(100)-oriented YCo<sub>2</sub>Si<sub>2</sub> surface (space group I4/mmm), 3.8 Å thick layer | MS-B86bl | calculated VBM–CBM gap: 0.00 eV
filled beta-Mn-type Mo<sub>3</sub>Ni<sub>2</sub>N, neutral Ni vacancy defect (v<sub>Ni</sub>), 24 atoms per supercell | DFT-LDA (remark: doubtful: the average over energy may be far from the value at the Fermi level itself, and can even change the other way) | density of electronic states g(E) within roughly 0.4 eV on either side of the Fermi level: 0.680 states/eV per atom
C8 Cr2 Mo4 Ti1 W1 (space group No. 42) | MACE-MPA-0 (machine-learned potential) | polycrystalline transverse sound velocity: 4.066 km/s | Debye characteristic temperature from elastic data: 631.2 K
Nb<sub>4</sub>V<sub>2</sub>C<sub>3</sub>, (10-10)-cut slab, thickness ≈ 9 Å, indexed as {11-20} in the underlying hexagonal cell, Hf substituted for the outermost Nb | HISS | calculated VBM–CBM gap: 0.00 eV
15R-SiC (space group R3m), S substituting for C (site 2 of 5), 1 in 35 | DFT-LDA (remark: doubtful: it includes the strain energy of another functional's geometry) | energy of substitution: 3.11 eV
Al2O3 (space group P63/mmc), (10-10) surface, 5.2 Å film | r2SCAN+D3(BJ) | ionization potential: 6.79 eV
InTaOBr<sub>4</sub> (space group P1), neutral Br vacancy defect (v<sub>Br</sub>) (site 1 of 2), 28 atoms per supercell | r2SCAN+rVV10 | average outward breathing displacement of the defect's nearest neighbours: 0.406 Å | greatest distance moved by any host atom: 0.411 Å
(100)-oriented ordered Mg<sub>0.75</sub>Zn<sub>0.25</sub>O surface (space group Imm2), 7.0 Å thick layer | mBEEF | calculated VBM–CBM gap: 2.86 eV